Computed values

| compound | case | theory | remark | result |
|---|---|---|---|---|
| amorphous ternary oxide containing indium and gallium in a mole ratio of 3 to 1 | In atom (bonded to 6 O at 2.07 to 2.59 Å), quenched structure 1, no defects | r2SCAN | such values missed their lab check, which had only other elements; a learned potential made the glass | ¹¹⁵In quadrupolar coupling constant C_Q 289 MHz; ηQ 0.38 |
| an O vacancy near the interface of amorphous Hf0.5Zr0.5O2 on amorphous SiO2 | 2.7 Å into the amorphous Hf0.5Zr0.5O2 from interface 1, at a site bonded to 2 Hf + 1 Zr | HSE06 | one site in one model; shallow levels aren't counted; includes a wider rearrangement of the stack; a lower structure may be missing | lowest-formation-energy charge state with the Fermi level at the valence band edge of amorphous Hf₀.₅Zr₀.₅O₂ 2 e; stable charge state at the CBM of amorphous Hf₀.₅Zr₀.₅O₂ 0.00 e |